Computed values

[TASK] an O vacancy near the interface of amorphous Al2O3 on amorphous SiO2, 2.6 Å into the amorphous Al2O3 from interface 1, at a site bonded to 3 Al (remark: one site in one model; a metastable level in HSE06; the glass itself may hold the carrier; the same calculation in HSE06 missed its lab check): transition level above valence band of amorphous Al2O3 (0/-1) = 5.39 eV